Calculated properties

GGA-PBEsol gives ordered Ga0.5Al0.5N (R3m) a hole mass (harmonic mean over directions) of 0.554 m_e, a shear modulus (Hill average) of 112.3 GPa, a Young's modulus (Hill average) of 282.6 GPa, an elastic constant C11 of 381.9 GPa and an elastic constant C12 of 119.2 GPa.
GGA-PBEsol predicts that CsRbLi4F6 (Cmmm) (remark: doubtful) has a hole mass (harmonic mean over directions) of 1.343 m_e.
r²SCAN predicts that the yttrium vanadium selenide YVSe4 (I41/amd) has a hole mass (harmonic mean over directions) of 0.911 m_e.
GGA-PBEsol predicts that the strontium chromium niobium oxide Sr2CrNbO6 (C2/m) (remark: not the ground state; doubtful) has a hole mass (harmonic mean over directions) of 2.740 m_e.
HSE03 predicts that As1 Ba2 Hg1 Sb1 (P21/m) has a hole mass (harmonic mean over directions) of 0.140 m_e.
LAK gives the cesium scandium selenide CsScSe2 (R-3m) a hole mass (harmonic mean over directions) of 0.460 m_e.
TASK gives ordered In0.25Ga0.25Al0.5Sb0.75As0.25 (Cm) a hole mass (harmonic mean over directions) of 0.134 m_e.
r²SCAN gives ordered Cd0.25Zn0.75S0.625Se0.375 (P3m1) a hole mass (harmonic mean over directions) of 0.462 m_e.